Calculated properties

formula & space group & system & functional & remark & result \\
\hline
Nb$_3$MoNi$_2$Cu$_2$ & P4mm, #99 & - & HISS & - & N(E) within ~0.4 eV of E$_F$ 0.610 states/eV per atom \\
Ag5Au3CuSn2 & Cm & - & r²SCAN & - & N(E) within ~0.4 eV of E$_F$ 0.314 states/eV per atom \\
NbRuCu$_4$ & F$\bar{4}$3m, #216 & - & r²SCAN+rVV10 & - & N(E) within ~0.4 eV of E$_F$ 0.566 states/eV per atom \\
ScHfN & P3m1 & neutral Hf vacancy, 27-atom cell & HSE06 & - & N(E) within ~0.4 eV of E$_F$ 0.474 states/eV per atom \\
Zr$_6$C$_5$O & C2/m, #12 & neutral zirconium vacancy (site 1 of 2), 36-atom cell & r²SCAN+SOC & - & N(E) within ~0.4 eV of E$_F$ 0.182 states/eV per atom \\
La$_2$Cu$_2$O$_5$ & Pbam, #55 & lanthanum-site niobium, 1 in 8 & r²SCAN & - & N(E) within ~0.4 eV of E$_F$ 0.215 states/eV per atom \\
Ta$_2$AlC MAX phase & - & - & r²SCAN & - & N(E) within ~0.4 eV of E$_F$ 0.300 states/eV per atom \\
cubic quadruple perovskite CaMn$_7$O$_{12}$ & - & - & PBEsol & not the ground state & N(E) within ~0.4 eV of E$_F$ 0.365 states/eV per atom; spin polarisation in the vicinity of the Fermi level -3.51 %; maximum local spin moment 3.409 μ_B \\